Simulation summary

## Al (I4/mmm)
LDA results
electronic density of states near the Fermi level (within about 0.4 eV): 0.391 states/eV per atom

## PtIn2 (Fm-3m), (111) surface, 11.2 Å film
PBE results
E_vac − EF: 3.98 eV